Simulation summary

CoSi (P2_13), B20 structure, uniaxial tension along [111]; r²SCAN; separation of the cobalt–silicon neighbours most extended by the load at 0% applied tensile strain 2.292 Å; separation of the cobalt–silicon neighbours most extended by the load at 1% applied tensile strain 2.312 Å; separation of the cobalt–silicon neighbours most extended by the load at 2.5% applied tensile strain 2.342 Å; separation of the cobalt–silicon neighbours most extended by the load at 5% applied tensile strain 2.395 Å; separation of the cobalt–silicon neighbours most extended by the load at 7.5% applied tensile strain 2.452 Å; separation of the cobalt–silicon neighbours most extended by the load at 10% applied tensile strain 2.513 Å